First-principles data

| Compound | Case | Method | Remark | Energy change on dissociation at 0 K [eV] |
|---|---|---|---|---|
| gas-phase dissociation Ru(acac)2(cod)⁻ → Ru(acac)(cod)⁻ + acac | acac: acetylacetonato, cod: 1,5-cyclooctadiene | ωB97M-V//ωB97X-D3(BJ) | not checked against measurements | 2.70 |
| gas-phase dissociation WO2(OtBu)2⁺ → WO2(OtBu) + OtBu⁺ (rearranged) | - | ωB97M-V//ωB97X-D3(BJ) | not checked against measurements | 1.00 |
| gas-phase dissociation LaH(iPr)2⁻ (rearranged) → La(iPr)2 + H⁻ | - | ωB97M-V//ωB97X-D3(BJ) | not checked against measurements | 2.60 |
| gas-phase dissociation Cr(CO)4(CNMe)⁺ → Cr(CO)3(CNMe)⁺ + CO | CNMe: methyl isocyanide | ωB97M-V//ωB97X-D3(BJ) | not checked against measurements; far from the other functionals; the double hybrid and the other functionals disagree; a ground state's spin is unsure | 0.48 |
| gas-phase dissociation MoO2H(iPr-amd)⁻ → MoO2H⁻ + iPr-amd | iPr-amd: N,N'-diisopropylacetamidinato | ωB97M-V//ωB97X-D3(BJ) | not checked against measurements | 3.36 |
| gas-phase dissociation GaMe3(thf)⁺ → GaMe3⁺ + THF | thf: tetrahydrofuran | ωB97M-V//ωB97X-D3(BJ) | not checked against measurements | 1.60 |
| the gas-phase dissociation NbCl4(OSiMe3)⁺ → NbCl4⁺ + OSiMe3 | - | ωB97M-V//ωB97X-D3(BJ) | not checked against measurements | 2.41 |
| the gas-phase dissociation SeCl(NiPr2)⁺ → SeCl⁺ + NiPr2 | - | ωB97M-V//ωB97X-D3(BJ) | not checked against measurements; the ion is at best metastable | 3.79 |
| the gas-phase dissociation Te(NH2)(OtBu)⁺ → Te(OtBu) + NH2⁺ | - | ωB97M-V//ωB97X-D3(BJ) | not checked against measurements | 5.90 |
| gas-phase dissociation YH(NMe2)2⁺ → Y(NMe2)2 + H⁺ | - | ωB97M-V//ωB97X-D3(BJ) | not checked against measurements | 9.39 |
| gas-phase dissociation Y(NMe2)2(OH)⁺ → Y(NMe2)2⁺ + OH | - | ωB97M-V//ωB97X-D3(BJ) | not checked against measurements | 3.64 |
| gas-phase dissociation MnCp(C2Me2)(CO)⁺ → Mn(C2Me2)(CO)⁺ + Cp | C2Me2: 2-butyne | ωB97M-V//ωB97X-D3(BJ) | not checked against measurements; a ground state's spin is unsure | 2.71 |
| gas-phase dissociation HfCl3(hmds)⁻ → HfCl3⁻ + hmds | hmds: bis(trimethylsilyl)amido | ωB97M-V//ωB97X-D3(BJ) | not checked against measurements | 4.63 |
| gas-phase dissociation CrO2(OH)(OiPr)⁻ → CrO2(OiPr) + OH⁻ | - | ωB97M-V//ωB97X-D3(BJ) | not checked against measurements; the double hybrid and the other functionals disagree | 4.45 |
| the gas-phase dissociation Te(NH2)(NHtBu)⁻ → Te(NHtBu)⁻ + NH2 | - | ωB97M-V//ωB97X-D3(BJ) | not checked against measurements | 0.90 |
| gas-phase dissociation GaMe2(hmds)⁺ → GaMe2⁺ + hmds | hmds: bis(trimethylsilyl)amido | ωB97M-V//ωB97X-D3(BJ) | not checked against measurements | 2.37 |
| gas-phase dissociation AsCl2(hmds)⁻ → AsCl2⁻ + hmds | hmds: bis(trimethylsilyl)amido | ωB97M-V//ωB97X-D3(BJ) | not checked against measurements; a ground state's spin is unsure | 3.10 |
| the gas-phase dissociation Cr(CO)5(SMe2)⁻ (in loosely held pieces) → Cr(CO)4(SMe2)⁻ + CO | - | ωB97M-V//ωB97X-D3(BJ) | not checked against measurements | 1.10 |
| gas-phase dissociation MgCp2(NH3)⁺ → MgCp(NH3)⁺ + Cp | - | ωB97M-V//ωB97X-D3(BJ) | not checked against measurements | 0.93 |
| gas-phase dissociation Ge(hmds)(OH)⁻ → Ge(OH)⁻ + hmds | hmds: bis(trimethylsilyl)amido | ωB97M-V//ωB97X-D3(BJ) | not checked against measurements | 3.81 |
| gas-phase dissociation Se(tBu)2⁺ → Se(tBu)⁺ + tBu | - | ωB97M-V//ωB97X-D3(BJ) | not checked against measurements | 3.08 |
| gas-phase dissociation YCl2(NEt2)⁻ (rearranged) → YCl2⁻ + NEt2 | - | ωB97M-V//ωB97X-D3(BJ) | not checked against measurements | 3.14 |
| gas-phase dissociation V(NtBu)H3⁻ → VH3⁻ + NtBu | - | ωB97M-V//ωB97X-D3(BJ) | not checked against measurements; unsure, as CCSD(T) disagrees; the double hybrid and the other functionals disagree | 4.16 |
| gas-phase dissociation Zr(NMe2)3(O2CH)⁻ → Zr(NMe2)3 + O2CH⁻ | - | ωB97M-V//ωB97X-D3(BJ) | not checked against measurements; the ion is at best metastable | 2.12 |